1. Mo4SSe7 [No. 156], biaxially strained by -2% in the (0001) plane: rev-vdW-DF2 computed band-gap energy 0.74 eV
2. α-quartz SiO2 [P3221]: GW (G0W0 from PBE) computed band-gap energy 8.90 eV [experiment: band gap = 9.0 eV (quartz, approximate)]
3. InGaAlN3 [Cm], +2.4% biaxial strain in the (010) plane: PW91 computed band-gap energy 0.83 eV
4. cadmium magnesium tungsten oxide (Cd2MgWO6) [No. 87], in the Sr2MgWO6 lattice: DFT-PBE computed band-gap energy 1.34 eV
5. zirconium ditelluride (ZrTe2) [No. 164], biaxially strained by +1% in the (0001) plane: DFT-r2SCAN computed band-gap energy 0.00 eV
6. ScSb3Se2Te4 [No. 6]: r2SCAN+rVV10 computed band-gap energy 0.64 eV
7. WSeTe [No. 186], under biaxial strain of -2.25% in the (0001) plane, other dimensions fixed: DFT-HSE06 computed band-gap energy 1.11 eV
8. CsCl-type RbBr [Pm-3m], +1.5% uniaxial strain along [110]: GW (G0W0 from PBE) computed band-gap energy 6.45 eV [experiment: unstrained RbBr (NaCl structure, Fm-3m): band gap = 7.2 eV]